Computed values

Q: What does PBEsol + spin-orbit coupling give for Ir2MgSiSr [P4/nmm]?
A: The unscreened plasma energy ħω_pl is 3.1 eV, the ⟨v_F²⟩^(1/2) is 0.50 ×10⁶ m/s, the electronic density of states N(E_F) for both spin directions is 0.27 per eV per atom, the electron-phonon interaction constant λ_el-ph is 0.17, the λ_tr is 0.16 and the λ_tr-weighted median phonon energy is 14 meV.